DFT results

When P63mc CdS(10-10) on Pm-3m SrZrO3(100) is calculated with r²SCAN+rVV10, the shortest interatomic distance across the interface is 2.16 Å and the interface dipole Δ is 2.14 eV.